First-principles data

Sn2In3AuS8 (space group R3m), neutral In vacancy, 28-atom cell by HSE06 -> density of states within about 0.4 eV of the Fermi level 0.122 states/eV per atom
Fe2Si (space group P-3m1), Pt substituting for Si, 1 in 12 by r2SCAN (remark: doubtful) -> substitution energy 1.2 eV
GeMgRh₄Zn₂ (space group P4/mmm, tetragonal), neutral Zn antisite on the Rh site, vs. pure elements, 32 atoms/cell by r2SCAN -> formation energy 0.9 eV
(001) BaBr₂H₄O₂ surface (space group C2/c, monoclinic), film thickness 7.6 Å by r2SCAN+D3(BJ)-ATM -> electron affinity 1.6 eV
Ba₄Mg₃Si₄Sr (space group Pm, monoclinic) by PBEsol -> transverse speed of sound in a polycrystal 2.331 km/s, elastic Debye temperature 251.8 K
Cl₃CuRb (space group I4/mcm, tetragonal) by BEEF-vdW -> density of states within about 0.2 eV of the Fermi level 0.198 states/eV per atom
ordered Mg₀.₅Zn₀.₅Pd (space group P4/mmm, tetragonal) by HSE06 -> computed band gap 0.0 eV
CaGa₆Pt₄ (space group P6̄m2, hexagonal), substitutional Pd impurity at the Pt site (10-fold site), sublattice concentration 1/12 by PBEsol -> substitution energy 0.3 eV
CuLa₃O₆, slab cut parallel to the (110) plane, with a thickness of about 10 Å, orientation given in the ordered crystal's own axes by WC -> ionization energy 5.2 eV
(112̄0) C₂CrTaV surface (space group R3m, rhombohedral), film thickness 5.9 Å by PBEsol (remark: doubtful) -> largest spin moment on one atom 1.075 μB
Li2HfCl6 (space group R-3), sheet, 3 layers by rVV10 -> cleavage energy 0.2 J/m2
(112̄0) Ba₂CuZn surface (space group R3m, rhombohedral), film thickness 4.5 Å by r2SCAN -> density of states within about 0.2 eV of the Fermi level 0.881 states/eV per atom